{"formula": "amorphous multicomponent oxide with In, Ga and Zn cations in a mole ratio of 3:1:1", "case": "O atom (bonded to 2 In, 1 Ga and 1 Zn; 3.65 Å from the defect) at interstitial H (charge +1; as a hydroxyl; nearest metals In at 2.6 Å, In at 2.6 Å, In at 2.6 Å, Ga at 2.7 Å and In at 2.8 Å)", "xc": "LAK on r²SCAN geometries", "remark": "such values missed their lab check; a learned potential made the glass; includes a lasting rearrangement of the glass", "electric quadrupole coupling constant C_Q of the O-17 nucleus [MHz]": 2.15}
{"formula": "3C-SiC", "sg": "F-43m, #216", "case": "B(Si)–B(C), 3C polytype, charge +1, spin 1/2, about Cs symmetry, nucleus: Si with 3 C at 1.85 to 1.88 Å and 1 B at 1.99 Å, 1.99 Å from the atom with the most spin, mean of 2 alike", "xc": "DD-PBE0 on HSE06 geometries", "remark": "probably depends on the cell's size", "local spin population from Voronoi analysis [electrons]": 0.049}
{"formula": "wurtzite GaN", "sg": "P63mc, #186", "case": "Be(i)–Al(Ga), charge +2, Cs symmetry, local vibrational mode: the highest of 10 found about its light atoms", "xc": "DFT (r2SCAN)", "remark": "further local modes may be missing", "fraction of the mode's kinetic energy localized on the defect's Be atom": 0.63, "fractional contribution to the mode's kinetic energy from the larger contributor of 2 nitrogen atoms 1.67 Å from the defect's beryllium": 0.14, "fraction of the mode's kinetic energy localized on the defect's Al atom": 0.06, "fractional contribution to the kinetic energy of the mode from one nitrogen atom located 1.83 Å from the defect aluminum": 0.04, "fraction of the mode's kinetic energy on an N atom 1.67 Å from the defect's Be (smaller fraction of 2 such atoms)": 0.03, "inclination to the c axis of the motion of the beryllium atom in the defect [degrees]": 87}
{"formula": "diffusion of the interstitial F along the (211) twin boundary in C11b WSi2", "xc": "DFT (r2SCAN)", "remark": "not checked against measurements; some host atoms leave their sites in the lowest form", "segregation energy relative to the same defect in bulk WSi2 (negative = favourable) [eV]": -3.11}
{"formula": "β-Si3N4(0001) with 6.0 OH and 6.0 NH per nm²", "case": "band of the Si-O stretch of OH bonded to Si (mixed with the antisymmetric Si-N stretch of NH bonded to two Si; one mode per cell) at the reacting site after the step O-H* + HfCl4 → O-HfCl3* + HCl, 1.5 nm² cell", "xc": "rev-vdW-DF2", "remark": "the product may have lower forms", "mean length of the bonds involved in the stretch [Å]": 1.648}
{"formula": "homogeneous gas-phase protolytic reaction between Ta(OH)2Cl3 and H2O producing Ta(OH)3Cl2 and HCl", "xc": "PBE0-D3(BJ)//ωB97X-D3(BJ)", "remark": "the same calculation in ωB97M-V missed its lab check on transition metals' reaction enthalpies", "ΔH of reaction at 298 K [kJ mol⁻¹]": 4.3}
{"formula": "Cl-doped amorphous In-Ga-O (one Cl_O, In:Ga = 3:1)", "case": "averaged across sites", "xc": "DD-PBE0 + transition-state theory with r²SCAN prefactors", "remark": "a learned potential made the glass; not checked against measurements; a lower hop is often missed; one hop doesn't show how mobile it is", "log10 of the lowest-barrier hop rate per second, charge +1, Cl moving to another site, at 100 °C": -4.7, "log10 of the lowest-barrier hop rate per second, charge +1, Cl moving to another site, at 250 °C": 0.3, "log10 of the lowest-barrier hop rate per second, charge +1, Cl moving to another site, at 400 °C": 3.1}
{"formula": "aqueous cleavage of the Ti-N bond of Ti(OOH)(OH)2-NHTi(OH)3 (a cluster model of titanium nitride in peroxide) by H3PO4", "case": "3 additional explicit water molecules, 1 M etchant, pathway in which the metal first binds the incoming group", "xc": "LC-ωPBE-D3(BJ)/SMD//B3LYP-D4", "remark": "this method missed its lab check; includes the metal's uptake of water; the metal may hold too few waters; forms with a further bridge, which can be much lower, were left out", "G(reactant complex) − G(separated reactants) at 25 °C [kJ mol⁻¹]": -43.3, "Gibbs free energy change at 25 °C from the separated reactants to transition state 1 (Ti-O bond-forming step) [kJ mol⁻¹]": -16.8, "ΔG(INT) relative to isolated reactants (bond unbroken, new metal-bound group other than H₂O, T = 25 °C) [kJ mol⁻¹]": -51.8, "free energy of the second transition state (Ti–N bond breaking and hydrogen transfer) with respect to the isolated reactants at 25 °C [kJ mol⁻¹]": -12.7, "G(product complex) − G(separated reactants) at 25 °C [kJ mol⁻¹]": -128.1}
{"formula": "bixbyite In2O3", "sg": "Ia-3", "case": "Se on O's site, net spin 0 μB at charge +6 and 1 μB at charge +5", "xc": "hybrid DFT (HSE06)", "remark": "it has rearranged away from the named sites; one charge is never the lowest (negative U); an unsure charge correction; one vibration describes it poorly; from an extrapolated curve; such values missed their lab check", "Huang–Rhys factor S for relaxation in charge state +5 from the geometry of charge state +6": 62}
{"formula": "amorphous multicomponent oxide with In, Ga and Zn cations in a mole ratio of 5:1:6", "case": "In atom (bonded to 4 O; 3.43 Å from the defect) at an O vacancy with one H 3.7 Å away (charge -1; as H on metal; the missing O was bonded to 2 In and 2 Zn; the metals nearest to the vacant site are Zn at 1.8 Å, In at 2.0 Å, Zn at 2.3 Å, In at 2.7 Å and In at 3.4 Å)", "xc": "DFT (r2SCAN)", "remark": "such values missed their lab check, which had only other elements; a learned potential made the glass; it may ionize in a larger cell; metals trap two of the electrons, and in HSE06 such forms are almost never as stable as charge +1; the sign means little, as η is near 1", "C_Q (e²qQ/h) of ¹¹⁵In [MHz]": -226, "electric-field-gradient (EFG) asymmetry η": 0.90}
{"formula": "reactant complex (RC) for the ligand-exchange reaction ReCl5 + BH3 → ReHCl4 + BH2Cl in the gas phase", "case": "in the S = 1 spin state", "xc": "ωB97X-D3(BJ)", "entropy with respect to the infinitely separated reactants (298 K, 1 bar) [J/(mol K)]": -115.1, "total Hirshfeld charge of the reactant 1 fragment [e]": 0.31, "summed atomic spin populations Σρ_spin of the reactant 1 fragment": 1.98}
{"formula": "inward diffusion of C at the stepped Rh(211) surface", "case": "1.4 C atoms/nm², from its most stable site up to 2.15 Å deep to that 2.15 to 4.3 Å deep", "xc": "BEEF-vdW + harmonic transition-state theory on rescaled rev-vdW-DF2 geometries and vibrations", "remark": "the same calculation in rev-vdW-DF2 missed its lab check", "log₁₀(k/s⁻¹) at 200 °C": -6.9, "log₁₀(k/s⁻¹) at 300 °C": -3.5, "log₁₀(k/s⁻¹) at 400 °C": -1.0}
{"formula": "unsupported (101) nanosheet comprising 6 cationic layers of t-Hf0.5Zr0.5O2 (P42/nmc)", "case": "indexed on a 3.6 × 3.6 × 5.2 Å cell, Hf and Zr in alternate planes, with 2 H2O taken up on each face, doped with 1 Ge for Hf per 45 Å² cell, dopants in the second cation layer at the face with the higher vacuum level before doping", "xc": "r²SCAN on r²SCAN+rVV10 geometries", "remark": "not checked against measurements; sensitive to the arrangement of H", "doping-induced shift in the vacuum-level offset (high-E_vac side minus low-E_vac side, as assigned before doping) [eV]": -0.05}
{"formula": "a single Al adatom on bare GaAs(110)", "xc": "transition-state theory on rev-vdW-DF2 with r²SCAN+rVV10's prefactor", "remark": "the same calculation in r2SCAN+rVV10 missed its lab check on barriers", "hopping rate per path in the easiest direction at 25 °C [s⁻¹]": 1.5e+09, "hopping rate per path in the easiest direction at 100 °C [s⁻¹]": 6.9e+09, "hopping rate per path in the easiest direction at 250 °C [s⁻¹]": 4.1e+10, "hopping rate per path in the easiest direction at 400 °C [s⁻¹]": 1.1e+11}
{"formula": "Hf_N in free-standing monolayer h-BN", "xc": "dielectric-dependent range-separated hybrid r²SCAN", "remark": "the same atoms are lower as another defect; the conduction band edge is a weakly bound state; such values missed their lab check", "(0/+) defect level below the bottom of the conduction band [eV]": 5.10, "(-/0) defect level below the bottom of the conduction band [eV]": 2.47}
{"formula": "Al7 B1 N8", "sg": "Cm, #8", "case": "In(B), alloy with ordered site occupancies", "xc": "DD-RSH-CAM", "remark": "a charge may not be stable; the carriers may be the host's own", "(4-/2-) defect level above the top of the valence band [eV]": 5.79, "(4-/2-) defect level below the bottom of the conduction band [eV]": 0.10}
{"formula": "gaseous (CF3)2CHOH", "case": "name: hexafluoroisopropanol", "xc": "binary-encounter-Bethe (BEB) theory on G0W0 levels//ωB97X-D3(BJ)", "remark": "not checked against measurements", "electron energy at the peak of the ionisation cross section [eV]": 114}
{"formula": "hydroxylated α-Al2O3(0001), with 15.3 bridging OH per nm²", "case": "ordered monolayer of the aminosilane C15H35NOSi (O-H* + R-SiMe2(NMe2) → O-SiMe2R* + HNMe2, R = 11-hydroxyundecyl), 2.56 molecules per nm², 2 per cell", "xc": "rev-vdW-DF2", "remark": "this kind of calculation missed its lab check", "film thickness from the topmost atom of the uncoated substrate to the topmost atom of the monolayer, ignoring hydrogen [Å]": 9.8}
{"formula": "Ru1 Ti1", "sg": "Pm-3m, #221", "case": "migration of the C interstitial", "xc": "RPBE on rescaled r²SCAN geometries", "remark": "not checked against measurements", "activation barrier for 3D migration neglecting zero-point vibrational energy [eV]": 1.72, "energy barrier to diffusion in 3D with zero-point vibrational energy from r2SCAN [eV]": 1.68}
{"formula": "clean Ru(0001) surface", "case": "band of the antisymmetric deformation of CH3 bonded to C (the higher in wavenumber of 2 such; 3 modes per cell) at the reacting site after the step AlMe2(OiPr) → AlMe(OiPr)* + Me*, simulation cell of 1.0 nm²", "xc": "DFT (PBEsol)", "remark": "not checked against measurements; the product may have lower forms", "per-cell infrared absorption intensity for light polarized normal to the surface [km/mol]": 3.6}
{"formula": "sublimation 1/2 Ag2(C10H19N2)2(s) → AgC10H19N2(g) (C10H19N2 has SMILES CC(C)(C)N=C1CCC(C)(C)[N-]1)", "case": "molecular crystal, space group P21/c, Z = 2 in the primitive cell", "xc": "rev-vdW-DF2", "remark": "this method missed its lab check on differences between like compounds", "zero-point energy change on sublimation [kJ mol⁻¹]": -5.7}
{"formula": "interstitial oxygen in amorphous indium gallium zinc oxide (In:Ga:Zn = 2:3:1)", "case": "site whose q = 0 relaxed structure is a peroxide, cation distances 2.09 Å (Ga), 2.26 Å (In) and 2.42 Å (In) for one O, 2.18 and 2.28 Å (both In) for the other, n-type limit with EF at the CBM, ½O2 reservoir", "xc": "hybrid DFT (HSE06)", "remark": "a learned potential made the glass; not checked against measurements, and a related check on crystals missed; a single hole may be bound too weakly; one site in one model; includes a lasting rearrangement of the glass; a lower form of another sort isn't counted", "formation energy at charge -1 [eV]": 0.18}
{"formula": "the aqueous cleavage of the Si-O bond of Si(OSiH3)(OH)2-OSiH3 (a cluster model of SiO2) by acid hydrolysis with H3O⁺", "case": "4 further explicit waters, etchant at 1 mol/L, associative path", "xc": "PBE0-D3(BJ)/SMD//B3LYP-D4", "remark": "this method missed its lab check; probably too high, as the hydronium must stay beside the bond", "Gibbs energy of activation at 25 °C taken as the largest increase from the reactants or any preceding minimum [kJ mol⁻¹]": 83.2, "log10 of the reaction rate per bond in 1/s from the Eyring equation at 25 °C with 1 M etchant": -1.8}
{"formula": "MgAl2O4 in the amorphous state", "case": "one Kr atom, deepest energy well in a single cell, centered 2.31 Å from the closest atom of the undisturbed matrix, with a closest contact of 2.60 Å between Kr and Mg", "xc": "rev-vdW-DF2 on r²SCAN+rVV10 geometries", "remark": "not checked against measurements; a learned potential made the glass; bonds of the glass change", "E_sol (vs. free gas, < 0 if bound) [eV]": 1.28}
{"formula": "O4 Si1 Zr1", "sg": "I41/amd, #141", "case": "V(O)–V(O), charge -3, spin 1/2, about C1 symmetry, nucleus: Zr with 6 O at 2.13 to 2.72 Å and 1 Zr at 3.09 Å, 3.09 Å from the atom with the most spin", "xc": "DD-PBE0 on HSE06 geometries", "remark": "not checked against measurements", "CQ(⁹¹Zr) [MHz]": -36.6}
{"formula": "the reaction IrCl(CO)3* → Ir(CO)3* + Cl* on Si-terminated IrSi(011) (axes b < a < c) precovered with 7.6 CH3 per nm²", "case": "1.57 nm² cell", "xc": "optB88-vdW//rev-vdW-DF2", "remark": "the same calculation in rev-vdW-DF2 missed its lab check on clean surfaces' barriers; the saddle has no imaginary mode on a rigid slab; the surface itself rearranges; the layer rearranges into a higher form than its reference, and a lower one may exist", "saddle-point energy with respect to the gaseous reactant [eV]": 0.73}
{"formula": "non-crystalline In-Zn oxide of metal composition In:Zn = 1:1", "case": "Zn atom (bonded to 4 O; 3.76 Å from the defect) at an O vacancy with one H 4.6 Å away (charge -1; as H on metal; the missing O was bonded to 3 In and 1 Zn; the metals nearest to the vacant site are In at 1.7 Å, In at 2.3 Å, In at 2.5 Å, In at 2.5 Å and Zn at 3.5 Å)", "xc": "LAK on r²SCAN geometries", "remark": "such values missed their lab check; a learned potential made the glass; it may ionize in a larger cell; metals trap two of the electrons, and in HSE06 such forms are almost never as stable as charge +1", "C_Q (e²qQ/h) of ⁶⁷Zn [MHz]": 26.1}
{"formula": "amorphous In-Ga-Zn oxide (In:Ga:Zn = 1:1:4)", "case": "Zn atom (bonded to 5 O at 1.91 to 2.19 Å), defect-free, quenched sample 6", "xc": "LAK on r²SCAN geometries", "remark": "such values missed their lab check; a learned potential made the glass; the sign means little, as η is near 1", "C_Q (e²qQ/h) of ⁶⁷Zn [MHz]": 22.6}
{"formula": "fully strained Si0.5Ge0.5 epilayer on (001)-oriented silicon", "case": "Si atom (bonded to 3 Si at 2.36 to 2.60 Å and 1 Ge at 2.41 Å; 2.1 Å from the defect's centre; 0.5 Å into the Si from the interface) at a Ge vacancy (charge -2; 0.7 Å into the Si0.5Ge0.5 from the interface) in a stack", "xc": "PBEsol ΔSCF on HSE06 geometries", "remark": "atoms' shifts narrowly missed their lab check; one small model of the interface; the frozen core made Si's shifts 12% too large in test molecules", "Si 2p CLS vs. the same atom with the defect absent [eV]": -0.65, "Si 2p binding-energy shift excluding final-state screening, vs. the same atom with no defect [eV]": -0.49, "ΔEB^final(Si 2p), screening term only, vs. the same atom without the defect [eV]": -0.16}
{"formula": "amorphous InGaZnO4 surface model (OH coverage = 6.9 nm⁻²)", "case": "band of the Si-H stretch of SiH3 bonded to O (the 3rd highest in wavenumber of 3 such; one mode per cell) at the reacting site before the step O-SiH3* + H2O → O-SiH2(OH)* + H2 (earlier: SiH3(NiPr2) binds at O-H and loses NiPr2 as HNiPr2), simulation cell of 1.2 nm²", "xc": "r²SCAN+rVV10", "remark": "such values missed their lab check in r2SCAN+rVV10; one small patch, and a learned potential made the glass", "harmonic wavenumber [cm^-1]": 2123, "Morse-estimated fundamental ν01 [cm^-1]": 2045, "harmonic wavenumber with deuterium substituted for hydrogen [cm^-1]": 1526}
{"formula": "Te1 Zn1", "sg": "F-43m, #216", "case": "Ge(Zn), charge q = 0, n_def = 1×10²⁰ cm⁻³", "xc": "HSE06 (partly with r²SCAN force constants) + T-matrix and Boltzmann transport", "remark": "the same calculation in r2SCAN missed its lab check; from a small supercell, whose images affect the defect strongly", "mean inverse phonon lifetime at 0.5 THz from the defect mass difference alone [ns⁻¹]": 0.00032, "mean inverse phonon lifetime at 1 THz from the defect mass difference alone [ns⁻¹]": 0.0095, "mean inverse phonon lifetime at 1.5 THz from the defect mass difference alone [ns⁻¹]": 0.17, "mean inverse phonon lifetime at 2 THz from the defect mass difference alone [ns⁻¹]": 0.28}
{"formula": "adsorbate-free Si(001)-(2x1)", "case": "band of the umbrella of SiH3 bonded to C (mixed with the antisymmetric deformation of SiH3 bonded to C; one mode per cell) at the reacting site after the step SiH4(g) → SiH3* + H* (at the two atoms of one dimer (bare Si and bare C)), simulation cell of 2.4 nm²", "xc": "rev-vdW-DF2", "remark": "another conformer than in r2SCAN+rVV10; the product may have lower forms", "harmonic wavenumber [cm^-1]": 893}